{"formula": "gas-phase formation of Ta(OH)4Cl and HCl from Ta(OH)3Cl2 and H2O by protonolysis", "xc": "ωB97X-D3(BJ)", "ΔS of reaction at 1 bar and 298 K [J/(mol K)]": -10.0, "ΔZPE_rxn [kJ mol⁻¹]": -5.7}
{"formula": "the gas-phase protolysis SiCl4 + CH3SH → SiCl3SCH3 + HCl", "xc": "ωB97X-D3(BJ)", "ΔS of reaction at 1 bar and 298 K [J/(mol K)]": -2.6, "ΔZPE_rxn [kJ mol⁻¹]": -3.5}
{"formula": "gas-phase ligand exchange SiF4 + Si(CH3)3(N(CH3)2) → SiF3N(CH3)2 + SiF(CH3)3", "xc": "ωB97X-D3(BJ)", "ΔS of reaction at 1 bar and 298 K [J/(mol K)]": 12.3, "ΔZPE_rxn [kJ mol⁻¹]": 0.3}
{"formula": "gas-phase oxidative addition TaHCp2 + HBr → TaH2Cp2Br", "xc": "ωB97X-D3(BJ)", "ΔS of reaction at 1 bar and 298 K [J/(mol K)]": -173.7, "ΔZPE_rxn [kJ mol⁻¹]": 18.8}
{"formula": "the gas-phase reaction Mo(CO)5(PF3) → Mo(CO)5 + PF3", "xc": "PBE0-D3(BJ)", "remark": "this method missed its lab check", "reaction entropy ΔS_r (298 K, 1 bar) [J/(mol K)]": 169}
{"formula": "gas-phase formation of Zn(SiH3)(CH3) and CH4 from Zn(CH3)2 and SiH4 by silylation", "xc": "ωB97X-D3(BJ)", "ΔS of reaction at 1 bar and 298 K [J/(mol K)]": 5.5}
{"formula": "the gas-phase ligand exchange In(C2H5)2(CH3) + Zn(C2H5)2 → In(C2H5)3 + Zn(C2H5)(CH3)", "xc": "ωB97X-D3(BJ)", "ΔS of reaction at 1 bar and 298 K [J/(mol K)]": -2.9, "ΔZPE_rxn [kJ mol⁻¹]": -0.6}
{"formula": "gas-phase formation of Ta(NH2)4Br and HBr from Ta(NH2)3Br2 and NH3 by protonolysis", "xc": "ωB97X-D3(BJ)", "ΔS of reaction at 1 bar and 298 K [J/(mol K)]": 1.5, "ΔZPE_rxn [kJ mol⁻¹]": -7.9}
{"formula": "gas-phase reaction Rh(Me-amd)3 + NH3 → Rh(NH2)(Me-amd)2 + HMe-amd", "case": "Me-amd: N,N'-dimethylacetamidinato", "xc": "PBE0-D3(BJ)", "remark": "not checked against measurements", "reaction entropy ΔS_r (298 K, 1 bar) [J/(mol K)]": 38}
{"formula": "abstraction reaction NH2 + Ir(Me-amd)(CO)2 → NH3 + Ir(CH3NC(CH2)NCH3)(CO)2 (gas phase)", "case": "Me-amd: N,N'-dimethylacetamidinate", "xc": "ωB97X-D3(BJ)", "ΔS of reaction at 1 bar and 298 K [J/(mol K)]": -4.5, "ΔZPE_rxn [kJ mol⁻¹]": 4.5}
{"formula": "gas-phase protolysis Sc(MeCp)3 + HCOOH → Sc(HCOO)(MeCp)2 + MeCpH", "case": "MeCpH: 1-methylcyclopentadiene", "xc": "ωB97X-D3(BJ)", "ΔS of reaction at 1 bar and 298 K [J/(mol K)]": 10.7, "ΔZPE_rxn [kJ mol⁻¹]": -1.1}
{"formula": "gas-phase insertion pathway from SiH(CH3)3 + SiCl2 to CH3SiH(CH3)SiCl2CH3", "xc": "ωB97X-D3(BJ)", "ΔS of reaction at 1 bar and 298 K [J/(mol K)]": -154.5, "ΔZPE_rxn [kJ mol⁻¹]": 6.3}
{"formula": "gas-phase oxidative addition Pt(CH3)2(cod) + CH3CH2I → Pt(C2H5)(CH3)2(cod)I", "case": "cod: 1,5-cyclooctadiene", "xc": "ωB97X-D3(BJ)", "ΔS of reaction at 1 bar and 298 K [J/(mol K)]": -187.2, "ΔZPE_rxn [kJ mol⁻¹]": 11.6}
{"formula": "the gas-phase abstraction Cu(Me-amd) + H → Cu(CH3NC(CH3)NCH2) + H2", "case": "Me-amd: N,N'-dimethylacetamidinate", "xc": "ωB97X-D3(BJ)", "ΔS of reaction at 1 bar and 298 K [J/(mol K)]": 6.3, "ΔZPE_rxn [kJ mol⁻¹]": -5.3}
{"formula": "the gas-phase protolysis Pt(CH3)3Cp + HCl → Pt(CH3)3Cl + CpH", "xc": "ωB97X-D3(BJ)", "ΔS of reaction at 1 bar and 298 K [J/(mol K)]": 39.2, "ΔZPE_rxn [kJ mol⁻¹]": 7.0}
{"formula": "gas-phase formation of SiH2(OCH3)2 and HCl from SiH2ClOCH3 and CH3OH by protonolysis", "xc": "ωB97X-D3(BJ)", "ΔS of reaction at 1 bar and 298 K [J/(mol K)]": -23.6, "ΔZPE_rxn [kJ mol⁻¹]": -9.4}
{"formula": "abstraction reaction Ta(CH3)3Cl2 + OH → Ta(CH2)(CH3)2Cl2 + H2O in the gas phase", "xc": "ωB97X-D3(BJ)", "ΔS of reaction at 1 bar and 298 K [J/(mol K)]": 21.9, "ΔZPE_rxn [kJ mol⁻¹]": -1.0}
{"formula": "gas-phase ligand-exchange reaction SnH(CH3)3 + SiH4 → SnH2(CH3)2 + SiH3CH3", "xc": "ωB97X-D3(BJ)", "ΔS of reaction at 1 bar and 298 K [J/(mol K)]": 11.0, "ΔZPE_rxn [kJ mol⁻¹]": 1.8}
{"formula": "gas-phase abstraction Si(CH3)3(N(CH3)2) + NH2 → Si(CH3)3(N(CH2)(CH3)) + NH3", "xc": "ωB97X-D3(BJ)", "ΔS of reaction at 1 bar and 298 K [J/(mol K)]": 8.0, "ΔZPE_rxn [kJ mol⁻¹]": 4.0}
{"formula": "abstraction reaction IrCl(CO)3 + SiCl3 → Ir(CO)3 + SiCl4 in the gas phase", "xc": "ωB97X-D3(BJ)", "ΔS of reaction at 1 bar and 298 K [J/(mol K)]": -13.8, "ΔZPE_rxn [kJ mol⁻¹]": -1.0}
{"formula": "homogeneous gas reaction in which Ru(CH2CHCHCH2)(CO)2 oxidatively adds CH3OH to afford RuH(CH2CHCHCH2)(CH3O)(CO)2", "xc": "ωB97X-D3(BJ)", "remark": "a species has a lower, rearranged form", "ΔS of reaction at 1 bar and 298 K [J/(mol K)]": -169.1, "ΔZPE_rxn [kJ mol⁻¹]": -1.0}
{"formula": "gas-phase ligand-exchange reaction Ta(CH3)3Cl2 + SiCl(CH3)3 → Ta(CH3)2Cl3 + Si(CH3)4", "xc": "ωB97X-D3(BJ)", "ΔS of reaction at 1 bar and 298 K [J/(mol K)]": -13.8, "ΔZPE_rxn [kJ mol⁻¹]": 4.1}
{"formula": "gas-phase ligand-exchange reaction IrCl3 + AlH(CH3)2 → IrHCl2 + Al(CH3)2Cl", "xc": "ωB97X-D3(BJ)", "ΔS of reaction at 1 bar and 298 K [J/(mol K)]": -0.9, "ΔZPE_rxn [kJ mol⁻¹]": 3.0}
{"formula": "the gas-phase protolysis SnClI + HI → SnI2 + HCl", "xc": "ωB97X-D3(BJ)", "ΔS of reaction at 1 bar and 298 K [J/(mol K)]": -9.3, "ΔZPE_rxn [kJ mol⁻¹]": 2.5}
{"formula": "the gas-phase reaction Sr(C5Me5)2 → Sr(C5Me5) + C5Me5", "xc": "PBE0-D3(BJ)", "remark": "not checked against measurements", "reaction entropy ΔS_r (298 K, 1 bar) [J/(mol K)]": 172}
{"formula": "gas-phase ligand-exchange reaction GaF3 + Al(C2H5)3 → Ga(C2H5)F2 + Al(C2H5)2F", "xc": "ωB97X-D3(BJ)", "ΔS of reaction at 1 bar and 298 K [J/(mol K)]": 21.6}
{"formula": "gas-phase protolysis W((CH3)3CN)2(N(CH3)2)2 + N2H4 → W((CH3)3CN)2(N(CH3)2)(NH2NH) + HN(CH3)2", "xc": "ωB97X-D3(BJ)", "ΔS of reaction at 1 bar and 298 K [J/(mol K)]": 10.9, "ΔZPE_rxn [kJ mol⁻¹]": 1.0}
{"formula": "gas-phase ligand-exchange reaction RuCl4 + SiH2I2 → RuCl3I + SiH2ClI", "xc": "ωB97X-D3(BJ)", "remark": "a ground state's spin is unsure", "ΔS of reaction at 1 bar and 298 K [J/(mol K)]": 13.5, "ΔZPE_rxn [kJ mol⁻¹]": 0.9}
{"formula": "the gas-phase ligand exchange ScBr3 + In(CH3)3 → Sc(CH3)Br2 + In(CH3)2Br", "xc": "ωB97X-D3(BJ)", "ΔS of reaction at 1 bar and 298 K [J/(mol K)]": 14.8, "ΔZPE_rxn [kJ mol⁻¹]": -2.4}
{"formula": "gas-phase ligand-exchange reaction WO(CH3)2F2 + Al(CH3)3 → WO(CH3)3F + Al(CH3)2F", "xc": "ωB97X-D3(BJ)", "ΔS of reaction at 1 bar and 298 K [J/(mol K)]": 19.2, "ΔZPE_rxn [kJ mol⁻¹]": 1.2}
{"formula": "the gas-phase ligand exchange MoO(CH3)2Cl2 + Al(CH3)3 → MoO(CH3)3Cl + Al(CH3)2Cl", "xc": "ωB97X-D3(BJ)", "ΔS of reaction at 1 bar and 298 K [J/(mol K)]": -8.2, "ΔZPE_rxn [kJ mol⁻¹]": 4.2}
{"formula": "gas-phase ligand exchange Ru(CH3)Cp(CO)2 + AlCl3 → Ru(CH3)Cl(CO)2 + AlCpCl2", "xc": "ωB97X-D3(BJ)", "ΔS of reaction at 1 bar and 298 K [J/(mol K)]": 47.0, "ΔZPE_rxn [kJ mol⁻¹]": -2.5}